Computed values

## tetragonal Mg-La-Zn-In compound MgLaZnIn2 [I4mm]
SevenNet-0 (machine-learned potential) results
volume: 25.0 Å³ per atom

## Ba3SrCa2S6 [Cm]
HISS results
computed band gap: 3.51 eV

## GaTa2C MAX phase, biaxial ε∥ = -2.4%, (0001) plane
AM05 results
density of states within about 0.2 eV of the Fermi level: 0.349 states/eV per atom
energy relative to the unstrained cell: 17.39 meV/atom
mean in-plane stress, positive in tension: -8.668 GPa

## GeInSbSe [P3m1]
LDA results
remark: doubtful: it relaxed to a cell whose proportions differ from the given one's by over 8%
computed band gap: 0.00 eV

## monoclinic ZrWS4 (zirconium tungsten sulfide) [Cm]
LDA results
volume: 18.3 Å³ per atom

## CdZnGe2Bi4 [I-4]
r²SCAN+SOC results
volume: 33.6 Å³ per atom

## Hf4BN [Cmmm]
PBEsol results
density of states within about 0.2 eV of the Fermi level: 0.580 states/eV per atom
shear modulus (Hill average): 85.25 GPa
Young's modulus (Hill average): 219.9 GPa
Drude plasma energy (mean over directions): 3.664 eV
resistivity times mean free path, ρλ (mean over directions): 14.25 10⁻¹⁶ Ω m²
Poisson's ratio (Hill average): 0.289

## trigonal Sn3V2S7Se3 [P3m1]
TASK results
net magnetic moment: 0.13 μB per atom

## monoclinic Tl3Ca3SeS2Cl3 [Cm], -2% strain applied along the [100] axis
r²SCAN+rVV10 results
energy relative to the unstrained cell: 1.549 meV/atom
uniaxial stress, positive in tension: -0.877 GPa

## tetragonal BaLi2Te2 (barium lithium telluride) [I4/mmm]
PBEsol results
remark: doubtful
mean electronic relative permittivity: 6.945
mean lattice thermal conductivity at 300 K: 1.896 W/(m K)
lattice thermal conductivity across the c axis at 300 K: 2.107 W/(m K)
lattice thermal conductivity along the c axis at 300 K: 1.475 W/(m K)
mean lattice thermal conductivity at 300 K with a single isotope of each element: 2.003 W/(m K)
long-wavelength refractive index (mean over directions): 2.635

## PdNb2Se6 [C2/m]
r²SCAN+rVV10 results
mean distance from the Se site to its 3 nearest neighbours: 2.597 Å

## orthorhombic Zn3Cd2S3Se2 [Imm2], biaxial ε∥ = +3%, (010) plane
r²SCAN+D3(BJ)-ATM results
volume: 23.6 Å³ per atom

## orthorhombic ScSi (scandium silicide) [Pnma]
LDA (VWN) results
density of states within about 0.2 eV of the Fermi level: 0.522 states/eV per atom

## cubic Ca2AlNbO6 (calcium aluminum niobium oxide) [Fm-3m]
AM05 results
mean electron effective mass: 0.79 electron masses

## Sr2Sn4SbAs3 [Cm]
mBEEF results
energy of mixing from SrSn2Sb2 and SrSn2As2 in the R-3m structure: 9.627 meV/atom

## tetragonal NiCuAs (nickel copper arsenide) [P4/nmm]
LDA results
computed band gap: 0.00 eV

## KHClI [Pm], at 8 GPa
r²SCAN results
computed band gap: 3.73 eV

## AsTeF [P63mc]
AM05 results
computed smallest direct gap: 1.219 eV

## Cu2NiSnO4 [P2/m]
r²SCAN results
lowest optical phonon at the zone centre (negative if imaginary): 56.75 cm⁻¹

## hexagonal Hf3ZrV2N6 (hafnium zirconium vanadium nitride) [P-6m2]
PBEsol results
remark: without LO-TO splitting
highest zone-center phonon frequency: 667 cm⁻¹

## rhombohedral In3AlSb4 (indium aluminum antimonide) [R3m]
GW (G0W0 from r²SCAN) results
computed smallest direct gap: 0.770 eV

## trigonal MoTaC2 (molybdenum tantalum carbide) [P3m1]
r²SCAN results
formation energy: -0.11 eV per atom

## orthorhombic CdBeSeTe [Pmm2], ε_biax = +1.5% in the (100) plane, all other strains zero
LDA results
computed band gap: 0.66 eV

## tetragonal Mg2CdZnS4 (magnesium cadmium zinc sulfide) [P-4m2]
r²SCAN+D4 results
remark: without LO-TO splitting
highest zone-center phonon frequency: 412 cm⁻¹

## rhombohedral Cd3BeTe3Se [R3m]
MACE-MPA-0+D3(BJ) (machine-learned potential) results
formation energy: -0.36 eV per atom

## NbF4 [I4/mmm], +2% uniaxial strain along [100], other dimensions held
rVV10 results
lowest optical phonon at the zone centre (negative if imaginary): 71.17 cm⁻¹

## rhombohedral Cd3Be2STe4 [R3m]
r²SCAN results
formation energy: -0.42 eV per atom

## tetragonal Ba-Ag-Zn compound Ba4AgZn [P4/mmm]
optPBE-vdW results
density of states within about 0.2 eV of the Fermi level: 1.182 states/eV per atom

## trigonal Y3Sb2S [P-3m1]
MACE-MPA-0 (machine-learned potential) results
bulk modulus: 64 GPa

## 2H-Si, ε_biax = +3% in the (10-10) plane, all other strains zero
HSE06 results
computed band gap: 0.82 eV
lab value: unstrained Si (4H, P63/mmc): optical gap = 1.2 eV (single crystal)

## Ag2ZnSiS4 [Pc]
HSE06 results
shortest distance from Ag to its first shell of neighbours: 2.535 Å
longest distance from Ag to its first shell of neighbours: 2.634 Å

## infinite-layer CuSrO2 [P4/mmm], biaxial ε∥ = -0.8%, (001) plane
PET-OMAD-S (machine-learned potential) results
energy relative to the unstrained cell: 1.830 meV/atom
mean in-plane stress, positive in tension: -2.891 GPa